{"compound": "gaseous MoCp(OMe)", "system": "name: (cyclopentadienyl)(methoxo)molybdenum", "method": "PBE0-D3(BJ)//ωB97X-D3(BJ)", "remark": "not checked against measurements", "IE_v [eV]": 6.05, "adiabatic ionisation potential (AIP) [eV]": 5.88, "electron affinity (vertical) [eV]": 0.24, "electron affinity E(optimized neutral) − E(optimized anion) [eV]": 0.30, "vertical detachment energy of the anion [eV]": 0.28}
{"compound": "clean Si(001)-2x1, rebonded SB-stepped", "system": "reaction AsH2C(CH3)3(g) → AsHC(CH3)3* + H* (dissociative adsorption) at the two atoms of the upper terrace's last dimer (bare Si and bare Si), A = 4.73 nm² per surface cell", "method": "rev-vdW-DF2//r²SCAN+rVV10", "remark": "r2SCAN+rVV10 missed its lab check on barriers; a bare dimer is flat rather than buckled in some state; the steps were kept buckled, though a level form with spins is lower in some methods", "E_TS relative to separated reactants [eV]": -0.68}
{"compound": "gas-phase reaction SiMe2(NH2)2 → SiMe(NH2)2 + Me", "method": "a collision-limit estimate on CCSD(T)//PBE0-D3(BJ)", "remark": "not checked against measurements", "log10 of the upper limit to the high-pressure-limit rate constant (s⁻¹) at 200 °C": -23.6, "log10 of the upper limit to the high-pressure-limit rate constant (s⁻¹) at 300 °C": -16.2, "log10 of the upper limit to the high-pressure-limit rate constant (s⁻¹) at 400 °C": -11.0}
{"compound": "non-crystalline InGaZnO4", "system": "Ga atom (neighbours O at 1.84, 1.85, 1.86 and 1.88 Å; nearest metal Zn at 3.12 Å; 4.6 Å from the defect) at an O vacancy (charge +1; the missing O was bonded to 1 In and 3 Zn; nearest metals Zn at 1.9 Å, Zn at 2.0 Å, In at 2.2 Å, Zn at 2.4 Å and Ga at 3.4 Å)", "method": "HSE06 on r²SCAN geometries", "remark": "not checked against measurements; a learned potential made the glass; it may ionize in a larger cell; this method's Ga and In couplings were 30 to 70% too small in two measured radicals; the isotropic part lacks core polarization; this form is never the stable one in HSE06", "⁶⁹Ga Fermi-contact hyperfine constant [MHz]": 129, "smallest-magnitude ⁶⁹Ga A-tensor principal value [MHz]": 126, "principal ⁶⁹Ga HFCC (middle in magnitude) [MHz]": 127, "⁶⁹Ga hyperfine tensor eigenvalue of greatest magnitude [MHz]": 135}